Computed values

Calculations on MoMgTeO6 (#18) with HSE yield a calculated energy gap of 4.2 eV.
Calculations on NbAgKCsS4 (#43) with HSE yield a calculated energy gap of 3.0 eV.
With DD-RSH-CAM with spin-orbit coupling, we obtain for AgAlSiTe4 (I-4) a calculated energy gap of 1.6 eV.
Calculations on RaZn2As2 (I4/mmm) with HSE yield a calculated energy gap of 0.4 eV.
With an optimally tuned hybrid with spin-orbit coupling, we obtain for BiCs3Se3 (#198) a calculated energy gap of 3.3 eV.
With HSE, we obtain for PaLa2CsO6 (#164) a calculated energy gap of 4.6 eV.
With HSE, we obtain for BiTa3O9 (P-3m1) a calculated energy gap of 4.2 eV.
With HSE, we obtain for MgVS2 (R-3m) a calculated energy gap of 2.9 eV.